r2SCAN+rVV10 run on SrZnSnSe4 (space group I222, no. 23) finished: mass density = 5.06 g/cm³, E_coh per atom = 3.63 eV atom⁻¹; vs experiment: SrZnSnSe4 (orthorhombic): density = 5.009 g/cm³ (X-ray density)
r2SCAN+rVV10 run on ordered MgTe0.25Se0.75 (space group P-43m, no. 215) finished: mass density = 3.45 g/cm³, E_coh per atom = 3.56 eV atom⁻¹
r²SCAN run on GaSbO4·H2O (space group P-1) finished: mass density = 4.67 g/cm³, E_compound − E_competing phases = 168 meV/atom, E_coh per atom = 4.04 eV atom⁻¹
r²SCAN run on SrPt2O6 (space group P-31m), no spin finished: mass density = 7.52 g/cm³, E_coh per atom = 4.49 eV atom⁻¹, electronic density of states at the Fermi level N(EF) = 0.988 per eV per atom